Calculated properties

r²SCAN+rVV10 gives the band of the Hf-Cl stretch of Cl bonded to Hf (2 modes per cell) at the reacting site after the step O-HfCl3* + H2Se → O-HfCl2(SeH)* + HCl (earlier: HfCl4 binds at O-H and loses Cl as HCl) on α-cristobalite SiO2(101) with 4.9 single silanols per nm² (1.6 nm² cell) (remark: such values missed their lab check in r2SCAN+rVV10; the product may have lower forms; less sure, as it couples to atoms that were held) a harmonic wavenumber of the band's lowest mode of 348 cm-1, a harmonic wavenumber of the band's highest mode of 376 cm-1, a harmonic wavenumber (as seen by a field normal to the surface) of 374 cm-1 and a harmonic wavenumber (as seen by a field parallel to the surface) of 356 cm-1.